{"formula": "Ge₅Si₁₁", "sg": "P1", "xc": "HSE06", "calculated least direct gap [eV]": 1.40, "calculated band gap with spin-orbit coupling [eV]": 1.03, "density [g/cm³]": 3.34, "energy above competing phases [meV/atom]": 10}
{"formula": "Ga₅SbAs₄", "sg": "Cmc2₁", "xc": "r²SCAN", "formation energy [eV per atom]": -0.4}
{"formula": "LuF₃", "sg": "Pnma", "xc": "r²SCAN", "volume [Å³ per atom]": 12}
{"formula": "Rb₇Bi₄Hf₃TaO₁₈", "sg": "Pm", "xc": "r²SCAN", "volume [Å³ per atom]": 18}
{"formula": "CsPbSi₂O₄Cl", "sg": "P-3m1", "xc": "r²SCAN", "magnetic moment [μB per atom]": 0.0}
{"formula": "Hf₄In₂C₃", "sg": "C2/m", "case": "spin-restricted", "xc": "r²SCAN", "density [g/cm³]": 11.33, "cohesive energy [eV/atom]": 6.73, "states at Fermi level [per eV per atom]": 0.206}
{"formula": "Zr₃Sn₂C₂", "sg": "R-3m", "xc": "r²SCAN", "bulk modulus [GPa]": 133}
{"formula": "TiVO₄", "sg": "P2/m", "xc": "r2SCAN+U", "remark": "the magnetic order is undecided", "largest atomic moment [μB]": 0.78, "magnetisation [T]": 0.17}
{"formula": "ZrAs", "sg": "Cmcm", "case": "(112) surface", "xc": "r²SCAN", "work function [eV]": 3.8}
{"formula": "Zn12TiS13", "sg": "I-4", "xc": "HSE06", "volume [Å³ per atom]": 20}
{"formula": "CrZr15O6N18", "sg": "R3", "case": "no spin", "xc": "r²SCAN", "formation energy [eV per atom]": -2.1}
{"formula": "MgGa2SeS3", "sg": "Pnma", "case": "(001) surface", "xc": "r2SCAN+rVV10", "ionization energy [eV]": 6.3}